Calculations on Cs4Se2TeS3 (P1) (P1 order with 25% unlike pairs) with PET-MAD-S 1.6 (machine-learned potential) (remark: doubtful: a label or description may not fit the structure that was computed) yield an energy relative to the P1 order with 75% unlike pairs of -0.233 meV/atom.
Calculations on triclinic As5P3 (P1) (P1 configuration, 58% heteroatomic pairs) with rVV10 yield an energy relative to the P1 order with 75% unlike pairs of -10.09 meV/atom.